DFT results

r2SCAN with HSE06 band edges predicts that nickel incorporated on the gallium sublattice in zinc blende GaP [F-43m, No. 216] (dopant-favourable growth limit, (Δμ_Ni, Δμ_Ga) = (-0.66, -0.74) eV with respect to the elements) (remark: not checked against measurements) has a formation energy (charge 0, Fermi level at VBM) of 1.63 eV, a formation energy (charge -1, Fermi level at VBM) of 2.29 eV, a formation energy (charge -2, Fermi level at VBM) of 3.91 eV, a formation energy (charge -3, Fermi level at VBM) of 6.14 eV and a formation energy with the Fermi level at midgap of 1.16 eV.
optB88-vdW//rev-vdW-DF2 gives the reaction 1/2 [IrCl3]2(g) + 1/2 SiH3CH3(g) → Ir(s) + 1/2 SiCl3CH3(g) + 3/2 HCl(g) (remark: this method missed its lab check, putting depositions too far uphill) an electronic contribution to the reaction energy of -3.04 eV, a Gibbs free energy of reaction at 200 °C and 1 bar partial pressure of each gas of -3.62 eV, a Gibbs free energy of reaction at 300 °C and 1 bar partial pressure of each gas of -3.74 eV and a Gibbs free energy of reaction at 400 °C and 1 bar partial pressure of each gas of -3.86 eV.
PBE0-D3(BJ) predicts that gaseous GaBr has a Ga-Br bond distance, center to ligand of 2.367 Å, an intrinsic atomic orbital partial charge on the central gallium of 0.32 e and a q<sub>Bader</sub>(Ga), central atom of 0.61 e.
RPBE + transition-state theory with a kT/h prefactor gives Si dangling bond back-bonded to two N and one O near the Si<sub>2</sub>N<sub>2</sub>O/Si(001) interface (3.4 Å into the amorphous Si2N2O from interface 2, total charge 0, reaction: Si-H + H′2 → Si-H′ + HH′) (remark: one path at one site in one model; not checked against measurements) a log10 of the zero-point-energy-corrected forward reaction frequency in Hz (s⁻¹) at 125 °C of -16.4, a log10 of the zero-point-energy-corrected forward reaction frequency in Hz (s⁻¹) at 400 °C of -4.2, a log10 k_−1 (k_−1 in s⁻¹, reverse step, ZPE-corrected) at 125 °C of -16.4 and a log10 k_−1 (k_−1 in s⁻¹, reverse step, ZPE-corrected) at 400 °C of -4.2.
r2SCAN+rVV10 predicts that the reaction Al-O + HF → Al-F + H-O of one molecule with one Al-O bond in amorphous-phase Zr<sub>2</sub>Al<sub>2</sub>O<sub>7</sub> (at one 2 Å bond picked as typical, with the attacked Al bonded to 6 O, and the leaving O to 2 Al and 1 Zr at angles of 98° and 126° to the bond, before the molecule comes) (remark: a learned potential made the glass) has a net charge on the attacked Al by Bader partitioning of 2.52 e and a partial charge (Bader) on the leaving O of -1.55 e.
PBEsol ΔSCF on r2SCAN+rVV10 geometries predicts that a Xe atom (no bond to the surface) of reacted XeF2 (split into Xe (with no bond to the surface) and 2 × F (on Al)) on bare NiAl(110) (coverage 1.08 per nm²) (remark: not checked against measurements; other products may be lower; the hole is probably overscreened in this small cell) has a Xe 3d5/2 binding energy shift relative to Xe bonded to 2 F in gas-phase XeF<sub>2</sub>, with the work function of the adsorbate-free surface added of -4.45 eV.
CCSD(T)//ωB97X-D3(BJ) predicts that gaseous MnOCl2 (name: dichlorooxomanganese) (remark: not checked against measurements; spin-contaminated) has a vertical IP of 10.74 eV, an adiabatic ionization energy (rearranged cation) of 10.58 eV and a vertical electron affinity of 2.85 eV.
HSE06//r2SCAN+rVV10 predicts that a rearranged hydroxyl-terminated (OH) hexagonal La<sub>2</sub>O<sub>3</sub>(0001) slab in which F atoms replace 10.0 OH groups per nm² (in-plane supercell area: 1.20 nm2) (remark: a rebuilt layer, which a real surface needn't reach) has a change in vacuum level on surface modification, aligned to the potential in the slab interior of 1.45 eV.
r2SCAN on r2SCAN+rVV10 geometries predicts that a surface Ru atom (bonded to H and 9 Ru, and to Se of the adsorbate; 0.1 Å above the adsorbate-free surface's top heavy atom; one of 2 alike) beside reacted H2Se (split into Se (on Ru) and 2 × H (on Ru)) on bare Ru(0001) slab (coverage 0.99 × 10¹⁴ cm⁻²) (remark: other products may be lower) has a Bader charge on Ru in the ground state of 0.09 e and a q<sub>Bader</sub>(Ru) with the core hole (hole charge included) of -0.22 e.
harmonic transition-state theory on r2SCAN+rVV10//rev-vdW-DF2 predicts that Ti(NH)Cl<sub>2</sub>(ad) → Ti(HCl)NCl(ad) on TiN(100) (N/Ti-terminated) (remark: the same calculation in rev-vdW-DF2 missed its lab check on barriers) has a decadic logarithm of the forward rate coefficient in s⁻¹ at 200 °C of -19.2, a decadic logarithm of the forward rate coefficient in s⁻¹ at 300 °C of -13.5, a decadic logarithm of the forward rate coefficient in s⁻¹ at 400 °C of -9.4 and a log10 of the reverse rate coefficient in s⁻¹ at 300 °C of 12.2.
HSE06 on r2SCAN geometries gives an In atom (bonded to 6 O; 2.74 Å from the defect) at interstitial H (charge -1; as H on metal; nearest metals Zn at 1.8 Å, Ga at 1.8 Å, In at 2.1 Å, In at 2.7 Å and Zn at 3.1 Å) in InGaZnO<sub>4</sub> with an amorphous structure (remark: such values missed their lab check, which had only other elements; a learned potential made the glass; usually not the lowest form at this charge; the sign means little, as η is near 1) a ¹¹⁵In NMR quadrupolar coupling parameter C_Q of 69 MHz.
PBE0-D3(BJ)/SMD//B3LYP-D4 gives Ga–O bond scission in GaF<sub>2</sub>(H<sub>2</sub>O)-OGa(OH)<sub>2</sub>(H<sub>2</sub>O), a molecular model of Ga<sub>2</sub>O<sub>3</sub>, via acidic hydrolysis with H<sub>3</sub>O⁺ in water (1 M etchant, +3 explicit H2O, hydrolytic cleavage) (remark: this method missed its lab check; the change with temperature is unreliable; the metal has fewer neighbors than in many solids, so may react far more easily than its film; the metal may hold too few waters; ωB97M-V's barriers on metals are below measured ones; forms with a further bridge, which can be much lower, were left out) a log10 k (Eyring, per bond, k in s⁻¹, 80 °C, 1 M etchant) of 7.9 and a log10 k (Eyring, per bond, k in s⁻¹, 160 °C, 1 M etchant) of 6.9.
HSE06 on r2SCAN geometries gives a Ga atom (bonded to 4 O; 3.97 Å from the defect) at an O vacancy holding two H (charge +2; as one H on metal and a hydroxyl; the missing O was bonded to 1 In, 1 Ga and 1 Zn; nearest metals Ga at 1.8 Å, Zn at 2.1 Å, In at 2.1 Å, Ga at 3.0 Å and Zn at 3.6 Å) in amorphous In-Ga-Zn oxide (In:Ga:Zn = 2:1:1) (remark: such values missed their lab check; a learned potential made the glass; includes a lasting rearrangement of the glass; the sign means little, as η is near 1) a ⁷¹Ga quadrupolar coupling constant C_Q of 19.4 MHz.
B2GP-PLYP-D3(BJ)//ωB97X-D3(BJ) gives the gas-phase dissociation GeMe3(OtBu) → GeMe2(OtBu) + CH3 (remark: not checked against measurements) a BDE(0 K) of 3.33 eV.
r2SCAN+rVV10 predicts that Ru lattice-matched in-plane to an Co(0001) substrate has a biaxial misfit strain relative to the film's own hcp (0001) plane (tensile positive) of -8.6 %.
r2SCAN ΔSCF on r2SCAN+rVV10 geometries gives a Si atom (bonded to 3 H and N; one of 3 alike) of intact adsorbed trisilylamine on dehydrated amorphous SiO<sub>2</sub> with strained, exposed Si sites and 1.4 free OH/nm² (coverage 0.69 × 10¹⁴ cm⁻²) (remark: not checked against measurements; one small patch, and a learned potential made the glass; the surface is metastable, as it has a lower form; at best metastable, as a reacted form is lower) a Si 2p3/2 binding energy shift relative to Si bonded to 3 H and N in gas-phase SiH<sub>3</sub>(NSi<sub>2</sub>H<sub>6</sub>) of 0.63 eV, an initial-state part of the Si 2p3/2 shift (relative to Si bonded to 3 H and N in gaseous SiH3(NSi2H6)) of 1.47 eV and a final-state (screening) part of the Si 2p3/2 shift (relative to Si bonded to 3 H and N in gaseous SiH3(NSi2H6)) of -0.84 eV.
PBEsol on HSE06 geometries predicts that S on Si's site next to interstitial C in diamond cubic Si [Fd-3m] (charge +1, spin 1/2, about Cs symmetry, nucleus: Si with 4 Si at 2.35 Å, 5.43 Å from the atom with the most spin, mean of 2 alike) (remark: another electronic state than HSE06's; the isotropic part lacks core polarization) has an isotropic ²⁹Si hyperfine parameter A<sub>iso</sub> of -1.51 MHz and a ²⁹Si anisotropic hyperfine parameter b (with A∥ = a + 2b) of -0.88 MHz.
RPBE gives N migration along the Σ5 (310)[001] symmetric tilt grain boundary in fcc Rh (remark: the same calculation in r2SCAN missed its lab check) an energy of interstitial N above the most favourable N configuration there of 0.00 eV.
r²SCAN predicts that amorphous Ga-Zn-O (Ga:Zn = 1:5) (remark: a learned potential made the glass) has a high-frequency dielectric constant of 3.99 and a density of 5.27 g/cm³.
ωB97X-D3(BJ) predicts that gaseous SnH2Et2 (name: diethyldihydridotin) has a ZPE of 3.936 eV.
r2SCAN ΔSCF on r2SCAN+rVV10 geometries gives a Cl atom (in ClMoO2; bonded to Mo; accepting an H bond from O) of the adsorbed product of the step O-H* + MoO2Cl2 → O-MoO2Cl* + HCl on hydroxyl-covered MgO(111) bearing 13.1 bridge-bonded OH per nm² (coverage 1.09 × 10¹⁴ cm⁻²) (remark: its lab check passed, but had no case like this; the product may have lower forms) a BE(Cl 2p3/2) relative to E<sub>vac</sub> of the surface prior to adsorption (single-line experimental calibration) of 201.39 eV.
r2SCAN+rVV10 predicts that a substrate-free Hf<sub>0.5</sub>Zr<sub>0.5</sub>O<sub>2</sub> film 4 cation layers thick, cut parallel to the (001) plane of the tetragonal P42/nmc crystal (indexed on a 3.6 × 3.6 × 5.2 Å cell, Hf and Zr in alternate planes, in-plane lattice relaxed, with areas as cut, bare) (remark: not checked against measurements; the film left that phase as it relaxed, and what it became depends on the search) has a surface excess energy per unit area relative to the parent crystal, averaged over both sides of 1.191 J m-2, an E<sub>rel</sub> (reference: bulk monoclinic P21/c) of 571.1 meV per cation and an absolute value of the vacuum-level discontinuity across the film of 0.00 eV.
ωB97M-V//ωB97X-D3(BJ) gives gaseous Pt(OH)⁻ (anion of: hydroxoplatinum) a ground-state multiplicity of 1.
detailed balance with unit sticking on RPBE//rev-vdW-DF2 gives WCl<sub>6</sub> adsorbed on Si-terminated t-WSi<sub>2</sub>(112) (remark: the same calculation in rev-vdW-DF2 missed its lab check on binding energies; some starts fell apart, so it may be short-lived) a common logarithm of the desorption rate coefficient k<sub>des</sub> in s⁻¹ at 200 °C of 2.7, a common logarithm of the desorption rate coefficient k<sub>des</sub> in s⁻¹ at 300 °C of 4.9 and a common logarithm of the desorption rate coefficient k<sub>des</sub> in s⁻¹ at 400 °C of 6.4.